{"formula": "triclinic Bi2Sb4O8Te", "sg": "No. 2", "xc": "r2SCAN meta-GGA", "energy of formation [eV per atom]": -1.18}
{"formula": "Mo3Cr5", "sg": "P4/mmm", "xc": "mBEEF", "computed band gap [eV]": 0.00}
{"formula": "orthorhombic Ca2ZnO3", "sg": "No. 62", "xc": "DFT (PBEsol)", "lowest optical phonon at the zone centre (negative if imaginary) [cm⁻¹]": 76.20, "mean electronic relative permittivity": 4.173, "long-wavelength refractive index (mean over directions)": 2.043}
{"formula": "rhombohedral TlBiS2", "sg": "No. 160", "case": "at the lattice parameters of TlBiSe2", "xc": "PET-OMat-S (machine-learned potential)", "remark": "without LO-TO splitting", "top optical phonon [cm⁻¹]": 219}
{"formula": "orthorhombic Sr2Zn3Ge", "sg": "No. 25", "xc": "DFT (PBEsol)", "lowest optical phonon at the zone centre (negative if imaginary) [cm⁻¹]": 75.06, "electron-phonon coupling constant λ": 0.400, "electrons' mean free path at 300 K [nm]": 6.039}
{"formula": "tetragonal MgYScPt2", "sg": "No. 119", "case": "biaxially strained by +1.5% in the (001) plane", "xc": "TM", "volume [Å³ per atom]": 20.8}
{"formula": "V2Re", "sg": "P-3m1", "xc": "RPA@r2SCAN", "energy of formation [eV per atom]": -0.33}
{"formula": "tetragonal NiCu2", "sg": "No. 139", "xc": "optPBE-vdW", "computed band gap [eV]": 0.00}
{"formula": "tetragonal Ce4Mn4Si3Ge", "sg": "No. 107", "xc": "PET-OMat-S (machine-learned potential)", "shear modulus (Hill average) [GPa]": 22.38, "Young's modulus (Hill average) [GPa]": 61.24, "highest zone-centre vibration of the computed cell [cm⁻¹]": 350.0, "energy of mixing from CeMnSi and CeMnGe in the P4/nmm structure [meV/atom]": 2.07, "Poisson's ratio (Hill average)": 0.368}
{"formula": "tetragonal FeCd3Se4", "sg": "No. 111", "xc": "DFT (PBEsol)", "energy of formation [eV per atom]": -0.38}
{"formula": "Rb4SSe", "sg": "P4/mmm", "xc": "PET-MAD-S 1.6+D3(BJ) (machine-learned potential)", "elastic constant C44 [GPa]": 5.92, "Poisson's ratio (Hill average)": 0.318, "longitudinal speed of sound in a polycrystal [km/s]": 2.927, "transverse speed of sound in a polycrystal [km/s]": 1.512, "elastic Debye temperature [K]": 147.4}
{"formula": "VW2MoSi8", "sg": "P4/mmm", "xc": "r2SCAN meta-GGA", "energy of formation [eV per atom]": -0.38}